[PBEsol] LaGaSe2 (space group No. 4), (001) plane strained biaxially by +1%: softest optical mode frequency at q = 0 (negative if unstable) = 32.38 cm-1
[r²SCAN+D3(BJ)] ordered ZnS0.4Se0.4Te0.2 (space group No. 160): mean atomic volume = 22.2 Å^3/atom
[HSEsol] W4MoC5 (space group P-6m2): density of states within about 0.2 eV of the Fermi energy = 0.105 states/eV per atom
[r²SCAN] K2MgSnTe4 (space group No. 121) (remark: without LO-TO splitting): highest phonon wavenumber at q = 0 (without LO–TO splitting) = 251 cm-1
[r²SCAN] SiO2 (space group No. 5): average bond length from Si to its 4 closest atoms = 1.611 Å
[AM05] FeC2 (space group Pnnm), on the lattice of FeN2: density of states within about 0.4 eV of the Fermi energy = 0.794 states/eV per atom, spin polarization P close to the Fermi level = -31.53 %, largest atomic spin magnetic moment = 0.353 Bohr magnetons
[r²SCAN] GaRh3 (space group No. 139): density of states within about 0.2 eV of the Fermi energy = 0.729 states/eV per atom, average electron speed at the Fermi level = 2.374 10⁵ m/s, direction-averaged Drude plasma frequency = 3.126 eV, bare in-plane plasma frequency ωp,ab = 3.175 eV, Drude plasma frequency for light polarized along c = 3.025 eV, direction-averaged resistivity scaling figure of merit (ρ0λ) = 20.47 10⁻¹⁶ Ω m²
[CHGNet 0.3.0 (machine-learned potential)] CeFeGe3 (space group No. 107), under uniaxial strain of +2% in the [001] direction, other dimensions fixed: softest optical mode frequency at q = 0 (negative if unstable) = 42.94 cm-1
[PBEsol] GaAl2NP2 (space group P3m1): C44 = 44.07 GPa, VRH Poisson's ratio = 0.285, HV (empirical estimate) = 7.827 GPa, longitudinal sound velocity vl (polycrystalline) = 7.252 km/s, polycrystalline shear wave velocity = 3.978 km/s, Debye temperature ΘD from the average sound velocity = 514.8 K
[r²SCAN] ordered InP0.25As0.75 (space group No. 115): Hill shear modulus = 30.33 GPa, Hill Young's modulus EH = 77.96 GPa, C11 = 107.7 GPa, C12 = 26.55 GPa, C13 = 47.25 GPa
[PET-OMat-S (machine-learned potential)] La3LuO6 (space group No. 156), [0001] axis strained uniaxially by +1.2%: mean atomic volume = 15.7 Å^3/atom
[PET-MAD-S 1.6 (machine-learned potential)] PdIn (space group No. 221), ε_biax = +2% in the (111) plane, all other strains zero (remark: without LO-TO splitting): highest phonon wavenumber at q = 0 (without LO–TO splitting) = 130 cm-1
[PBEsol] YCoF6 (space group R-3), on the lattice of InCoF6: magnetization M = 0.50 μ_B/atom
[HSE12s] VCuAu2 (space group No. 119) (remark: not the ground state; doubtful): mean atomic volume = 16.3 Å^3/atom
[OFR2] Ti4CN (space group No. 65): mean atomic volume = 12.6 Å^3/atom
[optB88-vdW] ordered Mg0.25Zn0.75Te0.25S0.5Se0.25 (space group No. 38): mean atomic volume = 23.9 Å^3/atom
[BEEF-vdW] Li5PS (space group No. 123): calculated bandgap energy = 1.54 eV
[TPSS] Hf2WPd (space group No. 123), [110] axis strained uniaxially by +3%: density of states within about 0.2 eV of the Fermi energy = 0.716 states/eV per atom, average electron speed at the Fermi level = 4.136 10⁵ m/s
[rev-vdW-DF2] Pd3Cd (space group No. 221) (remark: doubtful): average electron speed at the Fermi level = 3.277 10⁵ m/s
[PET-OMat-S (machine-learned potential)] LaScGa2 (space group No. 123): mean atomic volume = 22.6 Å^3/atom
[SG4] ordered KIn0.5Ga0.5H2 (space group No. 38): Hill shear modulus = 10.67 GPa, Hill Young's modulus EH = 26.63 GPa, highest Γ-point phonon frequency of the simulation cell = 1580 cm-1, energy relative to the composition-weighted average of KGaH2 and KInH2 in their Cmcm forms = 4.299 meV/atom, VRH Poisson's ratio = 0.248, longitudinal sound velocity vl (polycrystalline) = 3.345 km/s
[WC] SrPd2In (space group No. 166): density of states within about 0.2 eV of the Fermi energy = 0.497 states/eV per atom, average electron speed at the Fermi level = 6.752 10⁵ m/s
[PBEsol] ordered Ga0.5Al0.5P0.5Sb0.5 (space group No. 25): bulk modulus B0 = 66 GPa
[HSE12] TaCu3 (space group No. 221): softest optical mode frequency at q = 0 (negative if unstable) = 87.04 cm-1